Calculated properties

According to rev-vdW-DF2, gaseous OsC8F6HN2O3, the monomer of Os2(C5HF6N2)2(CO)6 (C5HF6N2 has SMILES FC(F)(F)c1cc(C(F)(F)F)[n-]n1) (from the P-421m crystal, 2 f.u. per primitive cell) has a lowest normal-mode frequency (harmonic) of 14 1/cm.